- CuNi2Ir in Pmmm, (110) face, slab thickness = 8.5 Å: WC magnetic moment 0.27 Bohr magnetons per atom
- B2 TiCo in Pm-3m, (110) face, slab thickness = 6.3 Å: GGA-PBE magnetic moment 0.03 Bohr magnetons per atom
- CrIBr2, atomically thin sheet: WC magnetic moment 0.75 Bohr magnetons per atom
- L12 Ni3Mn in Pm-3m: RPBE magnetic moment 1.23 Bohr magnetons per atom; vs experimental value: saturation moment per atom 1.1 μB (Cu3Au(L1_2) type, ordered, extrapolated to 0 K, highest reported value)
- cobalt monoaluminide, (100) surface slab, ca. 8 Å thick, in the ordered crystal's own setting, outermost Al sites occupied by Ge: WC magnetic moment 0.31 Bohr magnetons per atom
- Fe2Cr, (10-10) surface slab, roughly 10 Å in thickness, corresponding to a {211} face of the cubic parent: WC magnetic moment 1.32 Bohr magnetons per atom
- Ti2CrN3 in P-3m1, (10-10) surface, 7.7 Å film: DFT-LDA magnetic moment 0.17 Bohr magnetons per atom
- Al2CoRh in P4/mmm, (110) face, slab thickness = 4.2 Å: WC magnetic moment 0.20 Bohr magnetons per atom
- Ga2Ni5FeN2 in I4/mmm: DFT-LDA magnetic moment 0.21 Bohr magnetons per atom
- TaMnSi4 in C2/m, (100) surface, 11.7 Å film: GGA-PBEsol magnetic moment 0.22 Bohr magnetons per atom
- FeCo3, (001) film, about 8 Å thick ({111} on the underlying cubic axes): DFT-LDA magnetic moment 1.83 Bohr magnetons per atom
- VSn4S10 in C2/m: DFT-LDA magnetic moment 0.07 Bohr magnetons per atom
- Pt3VSe8 in P-3m1: DFT-LDA magnetic moment 0.13 Bohr magnetons per atom
- CuCo4 in Immm: DFT-LDA magnetic moment 1.25 Bohr magnetons per atom
- Fe2BaP2O8 in P-1, (100) face, slab thickness = 4.0 Å: GGA-PBE magnetic moment 0.62 Bohr magnetons per atom
- rocksalt gadolinium mononitride, (001) face, slab thickness = 12.2 Å: DFT-LDA magnetic moment 3.50 Bohr magnetons per atom
- CdCl2-type nickel diiodide in R-3m: PBE+D3(BJ) (remark: not the ground state) magnetic moment 0.67 Bohr magnetons per atom
- IrCoCdSi in P4mm, (110) surface, 4.0 Å film: DFT-LDA magnetic moment 0.29 Bohr magnetons per atom
- Fe2PBr in P4mm, atomically thin sheet, 1L: DFT-LDA magnetic moment 1.21 Bohr magnetons per atom
- CuNiCo in P3m1, (11-20) face, slab thickness = 5.0 Å: GGA-PBE magnetic moment 0.82 Bohr magnetons per atom
- CoMgO2 in Pmn21: PBE0 (remark: not the ground state) magnetic moment 0.75 Bohr magnetons per atom
- cobalt monogermanide in Pm-3m, (110) face, slab thickness = 12.2 Å: AM05 magnetic moment 0.24 Bohr magnetons per atom
- 2H-vanadium(IV) sulfide, atomically thin sheet, 4-layer-thick film: vdW-DF magnetic moment 0.29 Bohr magnetons per atom
- NdOI in P4/nmm, sheet, 1 layer: LDA (VWN) magnetic moment 1.00 Bohr magnetons per atom